DFT results

Crystal & Symmetry & Case & Theory & Result \\
\hline
SrMgCu2Ga2 & P-3m1 & (11-20) surface, 6.4 Å film & r²SCAN & mean nearest-neighbour distance 2.627 Å; slab thickness between the outermost nuclei 4.425 Å; minimum atomic pair distance r_min 2.425 Å \\
monoclinic Ba3Pd2Zn4 & C2/m & (001) facet, 8.8 Å film & r²SCAN & mean nearest-neighbour distance 2.819 Å; slab thickness between the outermost nuclei 6.630 Å; minimum atomic pair distance r_min 2.545 Å \\
RuPdGa2 & - & (110)-oriented film, about 9 Å thick, with In for the outermost Ga & GGA-PBEsol & mean nearest-neighbour distance 2.562 Å; distance between the outermost atomic planes 7.354 Å; nearest-neighbor distance between a substituted site and the rest of the film 2.667 Å \\
orthorhombic TaNb3O8 & Immm & (001) facet, 3.5 Å film & r²SCAN & mean nearest-neighbour distance 1.962 Å; slab thickness between the outermost nuclei 2.527 Å; minimum atomic pair distance r_min 1.946 Å \\